DFT results

MACE-MPA-0 (machine-learned potential) predicts that Fe2Ir2Pd3 (R3m, #160) has a B0 of 201 GPa.
DFT (PBEsol) gives Ti3Nb3Pt2 (Pmm2, #25) a B0 of 202 GPa.
PET-OMat-S (machine-learned potential) predicts that TlSnBi (R3m) has a B0 of 17 GPa.
PET-MAD-S 1.6 (machine-learned potential) predicts that WRh3 (I4/mmm, #139) has a B0 of 251 GPa.
MACE-MPA-0 (machine-learned potential) gives VNb3Mo3Al (R3, #146) a B0 of 187 GPa.
MACE-MPA-0 (machine-learned potential) gives Sr2In6Ga (P-3m1, #164) (lattice fixed to that of Sr2In6Sn) a B0 of 23 GPa.
hybrid DFT (HSE06) gives Cs2ScBr5 (P4/mmm, #123) (lattice fixed to that of Cs2ScCl5) a B0 of 19 GPa.
MACE-MPA-0 (machine-learned potential) predicts that FePd3Au (Cmcm, #63) has a B0 of 160 GPa.
PET-OMat-S (machine-learned potential) gives IrCo4Al5 (P4/mmm, #123) a B0 of 184 GPa.
PET-MAD-S 1.6 (machine-learned potential) predicts that FrKGaAgCl6 (F-43m, #216) has a B0 of 33 GPa.
DFT (PBEsol) gives CaTaN2 (I41/amd) a B0 of 211 GPa.
EAM (force field) predicts that Ta2Ni2Al (P4/mbm, #127) has a B0 of 194 GPa.
PET-OMat-S (machine-learned potential) predicts that CaCd2S3 (C2/m, #12) has a B0 of 63 GPa.
DFT (PBEsol) predicts that TiFe2Sn (P4/mmm, #123) has a B0 of 201 GPa.
DFT (PBEsol) predicts that KLi3Ta4O12 (Im-3, #204) has a B0 of 140 GPa.
SevenNet-0 (machine-learned potential) gives CoNi3Ge2Si2 (Amm2, #38) a B0 of 189 GPa.
MACE-MPA-0 (machine-learned potential) predicts that Lu2NiAl4Si2 (I4/mmm, #139) has a B0 of 99 GPa.
PET-OMat-S (machine-learned potential) predicts that TiCoNiAl (P4_222, #93) has a B0 of 157 GPa.
SevenNet-l3i5 (machine-learned potential) gives Y6ScGaN8 (P2/m) a B0 of 165 GPa.
PET-MAD-S 1.6 (machine-learned potential) predicts that HfSiC2 (P-4m2) has a B0 of 170 GPa.
DFT (r2SCAN) predicts that Au5NiP (P4/mmm, #123) has a B0 of 133 GPa.
MACE-MPA-0 (machine-learned potential) gives Sc6RuSe2 (P-62m, #189) a B0 of 77 GPa.
DFT (LDA) predicts that RbLiGeF6 (P312, #149) has a B0 of 44 GPa.
MACE-MPA-0 (machine-learned potential) gives Y3Co2Si3 (C2/m, #12) a B0 of 83 GPa.
SevenNet-l3i5 (machine-learned potential) predicts that PbCo2F6 (P-31m, #162) has a B0 of 63 GPa.
PET-OMat-S (machine-learned potential) predicts that CaScSn6 (P4/mmm) has a B0 of 48 GPa.
MACE-MPA-0 (machine-learned potential) predicts that Hg2Sn2SeTe3 (C2/m, #12) has a B0 of 37 GPa.
SevenNet-0 (machine-learned potential) predicts that Hf4BN3 (Pm-3m, #221) has a B0 of 282 GPa.
DFT (PBEsol) predicts that β-cristobalite SiO2 (I-42d, #122) has a B0 of 22 GPa. Experimentally, SiO2 (α-quartz) has a bulk modulus of 37.8 GPa (298 K, adiabatic, isotropic average).
PET-OMAD-S (machine-learned potential) predicts that WTiSn2S8 (C2/m) has a B0 of 35 GPa.
DFT (r2SCAN) gives Ag3Cu3Ga2 (Pmmm, #47) a B0 of 118 GPa.
MACE-MPA-0 (machine-learned potential) predicts that RuCo6Ni2 (Immm) has a B0 of 212 GPa.